DFT results

crystal & case & theory & remark & defect formation energy at the valence band maximum (q = +4) [eV] & defect formation energy at the valence band maximum (q = +3) [eV] & defect formation energy at the valence band maximum (q = +2) [eV] & defect formation energy at mid-gap [eV] \\
\hline
tetragonal BaTiO3 & point defect W_Ba, in the growth that favours it most, with chemical potentials relative to the elements of 0 eV for W and -3.43 eV for Ba & r²SCAN with HSE06 band edges & the perfect host is probably unstable at 0 K; not checked against measurements & -7.45 & -5.11 & -2.60 & -0.84 \\